Computed values

formula  system  theory  remark  result
ZrCl4 adsorbed on bare Al(111)  coverage 0.91 per nm², intact  r2SCAN+rVV10  -  work function change on adsorption 0.84 eV
adsorbed Al(N(CH3)3) fragment on the mixed Al–Sc-terminated (111) facet of Al3Sc  -  rev-vdW-DF2  -  work function change on adsorption (one adsorbate per 1.16 nm²) -1.53 eV; highest harmonic wavenumber of the adsorbate 3030 cm-1
TMA on the clean Mo(110) surface  0.89 intact molecules per nm²  r2SCAN+rVV10  at best metastable, as a reacted form is lower in r2SCAN+rVV10  work function change on adsorption -0.70 eV
C2H2 on clean W(110)  0.88 intact molecules per nm²  r2SCAN+rVV10  -  work function change on adsorption -0.36 eV
AlH(hfac) adsorbed on Al-terminated θ-CuAl2(001)  hfac: hexafluoroacetylacetonate  rev-vdW-DF2  -  work function change on adsorption (one adsorbate per 1.83 nm²) 0.41 eV; highest harmonic wavenumber of the adsorbate 3094 cm-1
H2O2 on clean Ti(0001)  coverage 0.84 per nm², reacted: split into 2 × OH (on Ti), 1 O-O bond opened  r2SCAN+rVV10  the slab's magnetism is unchecked; the slab's magnetism is probably much exaggerated  work function change on adsorption -0.64 eV; magnitude of the adsorbate's Hirshfeld spin moment 0.16 μB
CHNH on Al-terminated Al3Ti(110)  -  rev-vdW-DF2  -  work function change on adsorption (one adsorbate per 1.4 nm²) -0.19 eV; highest harmonic wavenumber of the adsorbate 3302 cm-1
NH adsorbed on Si/Ti-terminated Ti5Si3(0001)  -  rev-vdW-DF2  the program warned about an electronic state  work function change on adsorption (one adsorbate per 1.44 nm²) -0.22 eV; highest harmonic wavenumber of the adsorbate 3298 cm-1